compound	system	method	avg. bond length (stretching bonds) [Å]	Cartesian spring constant between the bonded atoms along the internuclear axis [eV/Å²]	weight of the assigned motion in the band [%]
alpha-cristobalite SiO2 (101) surface carrying 4.9 × 10¹⁴ single silanols/cm²	band of the Si-O stretch of OH bonded to Si (mixed with the motion of the slab's own bonds; the higher in wavenumber of 2 such; 2 modes per cell) at the reacting site before the step O-HfCl3* + glycol → O-HfCl2(OCH2CH2OH)* + HCl (earlier: HfCl4 binds at O-H and loses Cl as HCl), lateral cell size 1.6 nm²	r²SCAN+rVV10	1.616	28.6	69